First-principles data

r2SCAN meta-GGA predicts that Pt2ScPr2 (R-3) (remark: 4f levels left out) has a theoretical band gap of 0.00 eV.
HSE (33% exact exchange) defect energies in mass action predicts that SnSe grown at 500 °C (anion share 1) with Na at a doping level of 10^19.5 cm⁻³ has a common logarithm of the number of holes per cubic centimeter of 19.52 and a dopant supersaturation of -0.0349 eV.